Simulation summary

r2SCAN predicts that CaHOF (#160) ((0001) biaxial strain, ε = -0.8%) has an ε⊥ (normal to the (0001) plane) of 0.503 %. HSE06 predicts that NaCdIrH6 (F-43m) (at 2.5 GPa) has a computed Eg of 4.6 eV.